With r2SCAN meta-GGA, we obtain for a-Al₀.₅Si₀.₂₂La₀.₂Ti₀.₀₈O₁.₆₅ (remark: a learned potential made the glass) a formation energy of -3.226 eV/atom.